According to ωB97M-V/SMD//B3LYP-D4 with no outer waters, [SnF₅(H₂O)]⁻ dissolved in water (singlet octahedral complex) has an E(HOMO) of -12.441 eV, a LUMO energy (may be a diffuse state) of 0.247 eV, a continuum solvation energy of -300.3 kJ/mol and a molecular dipole moment referenced to the center of mass of 9.08 D.
According to ωB97M-V/SMD//B3LYP-D4 with no outer waters, [Ti(C₂H₄NO₂)₂(OH)₂]⁰(aq) (distorted octahedral, singlet, ligand bound by 2 amine N and 2 carboxyl O; ligand, in any protonation state: glycinate) has an E(HOMO) of -10.372 eV, a LUMO energy (may be a diffuse state) of 0.350 eV, a continuum solvation energy of -193.0 kJ/mol and a dipole magnitude of 19.17 D.
At the ωB97M-V/SMD//B3LYP-D4 with no outer waters level, aqueous [InF3(OH)(H2O)2]⁻ (octahedral, singlet) shows an E(HOMO) of -10.351 eV, a LUMO energy (may be a diffuse state) of 0.307 eV, a continuum solvation energy of -403.1 kJ/mol and a molecular dipole moment referenced to the center of mass of 15.65 D.
According to ωB97M-V/SMD//B3LYP-D4 with no outer waters, [Ni(C₂H₄NO₂)(OH)(H₂O)₃]⁰(aq) (octahedral, triplet, ligand bound by 1 amine N and 1 carboxyl O; ligand, in any protonation state: glycinate) has an E(HOMO) of -9.146 eV, a LUMO energy (may be a diffuse state) of 0.650 eV, a continuum solvation energy of -194.4 kJ/mol and a dipole magnitude of 9.73 D.
At the ωB97M-V/SMD//B3LYP-D4 with no outer waters level, NbOF(OH)₄²⁻ (aq) (singlet octahedral complex) shows an E(HOMO) of -9.855 eV, a LUMO energy (may be a diffuse state) of 0.911 eV, a continuum solvation energy of -913.9 kJ/mol and a molecular dipole moment referenced to the center of mass of 5.12 D.
According to ωB97M-V/SMD//B3LYP-D4 with no outer waters, [CrF₂(H₂O)₃]⁰(aq) (square pyramidal, quintet) has an E(HOMO) of -7.870 eV, a LUMO energy (may be a diffuse state) of 0.443 eV, a continuum solvation energy of -142.7 kJ/mol and a dipole magnitude of 6.06 D.
At the ωB97M-V/SMD//B3LYP-D4 with no outer waters level, [AsCl₄]⁻ dissolved in water (distorted seesaw, singlet) shows an E(HOMO) of -8.857 eV, a LUMO energy (may be a diffuse state) of 0.314 eV, a continuum solvation energy of -189.2 kJ/mol and a molecular dipole moment referenced to the center of mass of 0.71 D.
At the ωB97M-V/SMD//B3LYP-D4 with no outer waters level, [Ge(C₆H₄O₂)(OH)₃]⁻ dissolved in water (trigonal bipyramidal, singlet, ligand bound by 2 phenolic O; ligand, in any protonation state: catecholate) shows an E(HOMO) of -7.762 eV, a LUMO energy (may be a diffuse state) of 0.748 eV, a continuum solvation energy of -251.0 kJ/mol and a molecular dipole moment referenced to the center of mass of 4.52 D.
According to ωB97M-V/SMD//B3LYP-D4 with no outer waters, aqueous [Cu(C4H3O6)(H2O)3]⁻ (square pyramidal, doublet, ligand bound by 1 alcohol O and 1 carboxyl O, protonated at alcohol O; ligand, in any protonation state: L-tartrate) has an E(HOMO) of -8.877 eV, a LUMO energy (may be a diffuse state) of -0.110 eV, a continuum solvation energy of -445.9 kJ/mol and a molecular dipole moment referenced to the center of mass of 22.17 D.
According to ωB97M-V/SMD//B3LYP-D4 with no outer waters, [MoO₃(C₂H₃O₂)(C₂H₄O₂)]⁻ dissolved in water (distorted octahedral, singlet, ligand bound by 3 carboxyl O, protonated at carboxyl O; ligand, in any protonation state: acetate) has an E(HOMO) of -10.368 eV, a LUMO energy (may be a diffuse state) of 0.559 eV, a continuum solvation energy of -279.5 kJ/mol and a molecular dipole moment referenced to the center of mass of 11.58 D.
According to ωB97M-V/SMD//B3LYP-D4 with no outer waters, [PbF(OH)(H₂O)₂]⁰(aq) (disphenoidal, singlet) has an E(HOMO) of -9.608 eV, a LUMO energy (may be a diffuse state) of 0.800 eV, a continuum solvation energy of -166.4 kJ/mol and a dipole magnitude of 10.86 D.
At the ωB97M-V/SMD//B3LYP-D4 with no outer waters level, the [FeCl(H₂O)₅]²⁺ complex in water (octahedral, S = 5/2) shows an E(HOMO) of -11.366 eV, a LUMO energy (may be a diffuse state) of -2.360 eV, a continuum solvation energy of -972.2 kJ/mol and a molecular dipole moment referenced to the center of mass of 13.90 D.